Computed values

Y3Cu4Si4 in C2/m, Zn substituting for Cu, 1 in 12 | DFT (r2SCAN) | average DOS within approximately ±0.4 eV of the Fermi level 0.194 states/eV per atom
Zn₂La₅Te in I4/mcm | hybrid DFT (HSE06) | average DOS within approximately ±0.4 eV of the Fermi level 0.839 states/eV per atom
Fe₂UCSi in Cmcm | DFT-PBEsol | average DOS within approximately ±0.4 eV of the Fermi level 1.319 states/eV per atom | spin polarisation in the vicinity of the Fermi level 16.88 % | largest on-site spin moment 0.652 μ_B
CuAgSc₄ in P4/mmm, Pt(Cu), 1 in 4 | hybrid DFT (HSE06) | average DOS within approximately ±0.4 eV of the Fermi level 0.714 states/eV per atom | spin polarisation in the vicinity of the Fermi level 4.93 % | net spin magnetisation per cell 9.819 μ_B | largest on-site spin moment 0.456 μ_B
PbAlLaGe in P3m1 | PBEsol+SOC | average DOS within approximately ±0.4 eV of the Fermi level 0.480 states/eV per atom
Au₂Sr₃ in R3̄, In(Au), 1 in 12 | DFT-PBEsol | average DOS within approximately ±0.4 eV of the Fermi level 0.725 states/eV per atom
Ni₂ZrSi₂ in I4/mmm, Li(Si), 1 in 10 | BEEF-vdW | average DOS within approximately ±0.4 eV of the Fermi level 0.652 states/eV per atom
CaPt2O4 in P42/mmc | DFT (r2SCAN) | average DOS within approximately ±0.4 eV of the Fermi level 0.606 states/eV per atom
V3Al in Pm-3n, Ge substituting for Al, 25% Ge | HISS | average DOS within approximately ±0.4 eV of the Fermi level 0.473 states/eV per atom | spin polarisation in the vicinity of the Fermi level -33.16 % | net spin magnetisation per cell 7.62 μ_B | largest on-site spin moment 0.510 μ_B
Al₆Au₂Ba₂Si₃ in I4mm, neutral V(Al) (4-fold site), 26-atom cell | vdW-DF2 | average DOS within approximately ±0.4 eV of the Fermi level 0.284 states/eV per atom
CuHf₄S₈ in I4̄m2, neutral V(Hf), 26-atom cell | mBEEF | average DOS within approximately ±0.4 eV of the Fermi level 0.369 states/eV per atom
MgIn4Ga4 in I4/mmm, neutral In-on-Ga antisite, 27-atom cell | DFT (r2SCAN) | average DOS within approximately ±0.4 eV of the Fermi level 0.387 states/eV per atom
PbMo₃Nb₃Ge in R3 | vdW-DF3-opt1 | average DOS within approximately ±0.4 eV of the Fermi level 0.492 states/eV per atom
Pd₈SeS in P4̄ | MS0 | average DOS within approximately ±0.4 eV of the Fermi level 0.578 states/eV per atom
Bi₄Ag₃YBa₂ in P4̄m2 | r2SCAN+D3(BJ) | average DOS within approximately ±0.4 eV of the Fermi level 0.408 states/eV per atom
GaHf₂C in R3̄m, neutral V(Hf), 28-atom cell | HISS | average DOS within approximately ±0.4 eV of the Fermi level 0.304 states/eV per atom